First-principles data

C30H34Co2N4O8 (#2) was studied in r2SCAN+rVV10, where its monolayer total magnetic moment equals 6 μB per formula unit.